Within r²SCAN, ScOs<sub>2</sub>Ge<sub>2</sub> [I4/mmm] (remark: without LO-TO splitting) is found to have a top optical phonon of 309 cm⁻¹.
Within PBEsol, Hf<sub>6</sub>N<sub>6</sub>TeS<sub>2</sub> [P-31m] is found to have a volume of 14.7 Å³ per atom.
Within N12, K<sub>2</sub>MnCl<sub>4</sub>Br<sub>2</sub> [I4/mmm] (uniaxial strain ∥ [001]: +2.4%) is found to have a volume of 27.7 Å³ per atom.
Within PET-OMat-S (machine-learned potential), Ag2Cu2CrTe4 [C2/m] is found to have a lowest optical phonon at the zone centre (negative if imaginary) of 39.05 cm⁻¹.
Ca<sub>4</sub>Ni<sub>4</sub>AlCd [Pmmm] (at the lattice parameters of Ca<sub>4</sub>Pt<sub>4</sub>AlCd) was studied in r²SCAN, where its mean distance to the nearest neighbour equals 2.717 Å and its mean distance from the Ni site to its first shell of neighbours equals 2.872 Å.
Within PBEsol, alpha-cristobalite germanium dioxide [P4<sub>1</sub>2<sub>1</sub>2] is found to have a mean electron mass of 0.45 electron masses.
chalcopyrite magnesium silicon nitride (+2.4% isotropic strain within the (001) plane) was studied in PBEsol, where its volume equals 10.7 Å³ per atom.
Within r²SCAN, Co<sub>3</sub>Pd<sub>5</sub> [P4/mmm] is found to have a volume of 13.6 Å³ per atom.
Within r2SCAN+D3(BJ), Pd3SeS5 [R3] (-1% biaxial strain in the (0001) plane) is found to have a volume of 17.8 Å³ per atom.
Within SOGGA, Mo<sub>4</sub>Pd<sub>5</sub>Pt<sub>3</sub> [C2] is found to have a volume of 14.5 Å³ per atom.
Ti4CoNi8Al3 [P4/mmm] (at 8 GPa) was studied in PBEsol+DMFT, where its largest lasting moment of a d shell in the paramagnet equals 1.375 μB, its largest instantaneous moment of a d shell equals 1.782 μB and its mass enhancement of the quasiparticles equals 2.041.
Ta<sub>3</sub>NbW<sub>2</sub>C<sub>3</sub> [P3m1] (P3m1-ordered, unlike-pair fraction 12%) was studied in mBEEF, where its density of states within about 0.4 eV of the Fermi level equals 0.338 states/eV per atom.